DFT results

When the junction between NaNbO₃ and LaAlO₃, strained to LaAlO₃ (001) is calculated with a dielectric-dependent hybrid + spin-orbit coupling (remark: this method failed a lab check: barrier for electrons), the ΔEc (LaAlO₃ relative to NaNbO₃) is 2.236 eV. When ZrCr₂/SiGe(110) is calculated with r2SCAN with HSE06 band edges (remark: this method failed its lab check), the Schottky barrier height for electrons is 0.56 eV and the Schottky barrier height for holes is 0.47 eV.